Computed values

ωB97X-D3(BJ) run on gas-phase reaction Hf(CH3O)(MeCp)2(CH3) + cyclo[OSiH2OSiH2] → Hf(OSiH2OSiH2CH3)(CH3O)(MeCp)2, second reactant: a molecular model of a siloxane ring of two Si; surface modeled: silica finished: ΔS_rxn at 298 K and 1 bar = -166.1 J/(mol K), zero-point vibrational energy contribution to the heat of reaction = 6.1 kJ mol⁻¹
RPA@PBEsol//r2SCAN+rVV10 run on CF2 precursor or reactant on a fluorinated α-Al2O3(0001) surface with 15.3 bridging fluorine atoms per nm², coverage 0.73 per nm², intact (remark: not checked against measurements) finished: binding energy to the surface (negative if bound) = -0.10 eV
rev-vdW-DF2 run on SiCl3CH3/CoSi(100) with mixed Co/Si termination (remark: this method missed its lab check; an adsorbed state has a lower form, perhaps behind a barrier) finished: ΔE_ads (negative for stable adsorption) = -0.70 eV, formation energy with CH4(g), SiH4(g), HCl(g) and H2(g) as reference species = -3.08 eV
r²SCAN run on wurtzite Al0.75Sc0.25N alloyed with Zn and Hf at 4.17% and 4.17% of the cation sites, respectively, stress-free, one quasi-random Al32Sc12Hf2Zn2N48 cell, single domain (remark: the same calculation in r2SCAN+rVV10 missed its lab check) finished: 33 component of the piezoelectric strain tensor d = 16.2 pm/V, 31 component of the piezoelectric strain tensor d = -6.0 pm/V, 15 component of the piezoelectric strain tensor d = -2.7 pm/V, effective d33,f of a film clamped by its substrate, along c = 9.62 pm/V
r2SCAN+rVV10 run on fully strained (unrelaxed in-plane) epitaxial Au layer on Rh(110), 1 monolayer (remark: the slab's magnetism may be an artefact) finished: electron work function = 5.20 eV, minimum first-layer–substrate Rh distance = 2.78 Å, QTAIM (Bader) charge per atom of the first layer = -0.16 e, size of the outermost atomic layer's Hirshfeld spin moment, per atom = 0.01 Bohr magnetons, d-band center of the topmost atomic layer (E_F = 0) = -3.55 eV
HSE06 ΔSCF on r2SCAN+rVV10 geometries run on bare (0001)-oriented β-Si3N4 surface, C atom (bonded to O, and to N and Si of the surface) of intact adsorbed CO, coverage 0.67 per nm² (remark: not checked against measurements; the surface is metastable, as it has a lower form; less sure, as electrons probably drifted into a level that the hole pulls down) finished: ΔE_B(C 1s) relative to O-bonded C in CO gas = -3.13 eV
HSE06 on r2SCAN geometries run on a-InGaZnO4 obtained at a quenching rate of 3 K ps⁻¹, In atom (bonded to 5 O at 2.07 to 2.35 Å), defect-free, quenched sample 5 (remark: such values missed their lab check, which had only other elements; a learned potential made the glass) finished: ¹¹⁵In quadrupolar coupling constant C_Q = 193 MHz
r²SCAN run on non-crystalline In–Ga–Zn oxide with [In]:[Ga]:[Zn] = 5:1:6, O atom (bonded to 3 In and 1 Zn; 2.60 Å from the defect) at interstitial H (charge -1; as H on metal; nearest metals In at 1.9 Å, In at 1.9 Å, In at 2.8 Å, Zn at 3.0 Å and Zn at 3.2 Å) (remark: not checked against measurements; a learned potential made the glass; usually not the lowest form at this charge; without the cell's charged background, about 0.2 eV higher per unit of positive charge; with the core hole its sign may differ) finished: O 1s BE shift (initial state only) vs. mean O BE of the defect-free film = 0.01 eV, change in the atom's initial-state O 1s binding energy on introducing the defect = -0.07 eV